DFT results

With HSE, we obtain for MoSeTe (space group P6$_{3}$mc, hexagonal) a computed band gap of 1.11 eV. With MACE-MPA-0 (machine-learned potential), we obtain for ErZn$_{5}$ (space group P6/mmm, hexagonal) (-1.5% uniaxial strain along [0001], other dimensions held) a strain energy per atom of 2.065 meV per atom and a uniaxial stress (+ tensile, − compressive) of -2.721 GPa. Calculations on a sheet of Ge$_{4}$NF$_{4}$Cl with SCAN (remark: doubtful) yield a CBM depth below vacuum of 2.15 eV. Calculations on HfZr$_{2}$TiO$_{8}$ (space group I$\bar{4}$2m, tetragonal) with optB88-vdW yield an average electron effective mass of 2.98 m_e.